Calculated properties

| Formula | Space group | Functional | Result |
|---|---|---|---|
| CaAu6Ga | P4/mmm | r²SCAN | imaginary dielectric function ε_2 (interband only) at 0.5 eV 72; imaginary dielectric function ε_2 (interband only) at 0.75 eV 58; imaginary dielectric function ε_2 (interband only) at 1 eV 58; imaginary dielectric function ε_2 (interband only) at 1.25 eV 33; imaginary dielectric function ε_2 (interband only) at 1.5 eV 22; imaginary dielectric function ε_2 (interband only) at 2 eV 12 |
| orthorhombic ZrGaSn | Cmcm, #63 | r²SCAN | imaginary dielectric function ε_2 (interband only) at 3 eV 19; imaginary dielectric function ε_2 (interband only) at 5 eV 11 |
| orthorhombic Y2Cu5Zn5 | Pmmm, #47 | r²SCAN | imaginary dielectric function ε_2 (interband only) at 3 eV 7.1; imaginary dielectric function ε_2 (interband only) at 5 eV 6.9 |
| Ba2NiCuIn6 | R-3m | r²SCAN | imaginary dielectric function ε_2 (interband only) at 3 eV 11; imaginary dielectric function ε_2 (interband only) at 5 eV 4.4 |